[r2SCAN ΔSCF on r2SCAN+rVV10 geometries] gaseous (1,3-cyclohexadiene)(methylcyclopentadienyl)iridium (Ir(MeCp)(chd)), Ir atom (bonded to 9 C), isolated molecule (remark: its lab check passed, but lacked some of these elements; its calibration, in a metal, may not carry over; less sure for a transition metal in a compound): core-level Ir 4f7/2 binding energy (from the vacuum level, calibrated to one measured line) = 66.66 eV
[r2SCAN+rVV10//rev-vdW-DF2] an adlayer of Al(CH3) on Ir(211), 1.09 nm² cell (remark: not checked against measurements): mean formation energy per adsorbate (9.1 per nm², against Al(s), CH4(g) and H2(g)) = -1.84 eV, mean formation energy per adsorbate (11.0 per nm², against Al(s), CH4(g) and H2(g)) = -1.54 eV
[r2SCAN ΔSCF] low quartz (SiO2), silicon vacancy defect adjacent to silicon-site germanium (Vac_{Si}–Ge_{Si}), charge 0, atom: Ge with 4 O at 1.72 to 1.81 Å, part of the defect (remark: such values missed their lab check): core-level Ge 2p binding-energy shift (relative to Ge on Si's site at charge 0) = 0.26 eV, initial-state part of the Ge 2p shift (relative to Ge on Si's site at charge 0) = 0.38 eV, final-state (screening) part of the Ge 2p shift (relative to Ge on Si's site at charge 0) = -0.12 eV
[transition-state theory with Eckart tunneling on r2SCAN-D4//ωB97X-D3(BJ)] gas-phase CH4 activation by PtCl2(CO) through oxidative addition to yield PtH(CH3)Cl2(CO) (remark: the same calculation in ωB97M-V missed its lab check on rates; may be far slower at low pressure): log10 of the rate constant in cm³ molecule⁻¹ s⁻¹ (100 °C, high-pressure limit) = -20.0, log10 of the rate constant in cm³ molecule⁻¹ s⁻¹ (200 °C, high-pressure limit) = -18.4, log10 of the rate constant in cm³ molecule⁻¹ s⁻¹ (300 °C, high-pressure limit) = -17.3, log10 of the rate constant in cm³ molecule⁻¹ s⁻¹ (400 °C, high-pressure limit) = -16.5
[HSE06-D3(BJ)//r2SCAN+rVV10] clean GaAs(001)-c(4×4)α, reaction GaCH3(g) → GaCH3* (adsorption of a growth species), 1.28 nm² cell (remark: not checked against measurements; a bond of the slab itself opens): adsorption energy (negative if bound) = -2.43 eV
[HSE06 on r2SCAN geometries] underdense amorphous InGaZnO4 of density 5.24 g/cm³, O atom (bonded to 1 In and 2 Ga at 1.81 to 2.15 Å), defect-free, quenched sample 8 (remark: such values missed their lab check; a learned potential made the glass): quadrupole coupling C_Q of ¹⁷O = 4.40 MHz
[r2SCAN-D4/SMD//B3LYP-D4 with no outer waters and a literature proton hydration energy] the aqueous equilibrium C3H12N2²⁺ ⇌ C3H11N2⁺ + H⁺, ligand, in any protonation state: 1,3-diaminopropane (remark: the same calculation in ωB97M-V/SMD missed its lab check; the method's mean absolute error on like measurements is 3.4 log units): pKa at 25 °C = 6.9
[ωB97M-V//r2SCAN+rVV10] a-TiO2 slab with 4.1 surface OH per nm², reaction O-[C3H9Si]* + Ru(EtCp)2 → O-Ru(EtCp)* + [C3H9Si]EtCp (Ru(EtCp)2 = bis(ethylcyclopentadienyl)ruthenium) at a full inhibitor layer of (dimethylamino)trimethylsilane (bound by SiMe3(NMe2) + H* → SiC3H9* + C2H7N; 3.4 per nm²), 1.46 nm² cell (remark: not checked against measurements; a higher saddle may lie on the way; one patch of a glass that a learned potential made): transition-state energy (relative to the separated reactants) = 3.42 eV, activation barrier (from the adsorbed state) = 4.28 eV
[r2SCAN meta-GGA] wurtzite GaN (P63mc, No. 186), nitrogen-site arsenic (As_{N}), charge +1, 1 unpaired electron (remark: rough, as its electronic state depends on the k-points; sensitive to a small gap between the defect's levels): on-site force constant of As (softest direction) = 14.8 eV/Å², on-site force constant of As (intermediate direction) = 18.3 eV/Å², on-site force constant of As (stiffest direction) = 20.6 eV/Å²
[r2SCAN on HSE06 geometries] BN (F-43m, No. 216), boron vacancy defect (Vac_{B}), charge -2, spin 1/2, about C3v symmetry, nucleus: N with 3 B at 1.52 Å, with the most spin: quadrupole coupling eQVzz/h of ¹⁴N = 2.13 MHz, net spin on the atom (in its Voronoi cell) = 0.624 electrons
[ωB97M-V//ωB97X-D3(BJ)] gaseous WOCl4(SMe2), name: tetrachloro(dimethyl sulfide)oxotungsten (remark: DFT may falsely share the charge between the ion's pieces): change in the cation's energy on relaxing from the neutral's geometry (the cation is in loosely held pieces) = -0.88 eV
[rev-vdW-DF2//r2SCAN+rVV10] WF6 adsorbed on Si0.5Ge0.5(100)-(2×1), with one Cl on each dimer atom, coverage 0.82 per nm², intact (remark: not checked against measurements; one random arrangement of the alloy): adsorption energy (negative if bound) = -0.17 eV